First-principles data

| Compound | Case | Method | Remark | Lowest principal value of the defect elastic dipole, q = +1, Fermi energy at the valence-band maximum (expansion positive) [eV] | Middle principal elastic dipole moment at charge +1, Fermi level at VBM (sign convention: positive expands the crystal) [eV] | Maximum principal elastic dipole, charge +1, E_F − E_VBM = 0 (positive for expansion) [eV] |
|---|---|---|---|---|---|---|
| m-hafnia | H_i-Y_Hf complex, in its lowest form at each charge | HSE06 | the supercell may bias an open shell's anisotropy; not checked against measurements | 7.1 | 11.7 | 13.8 |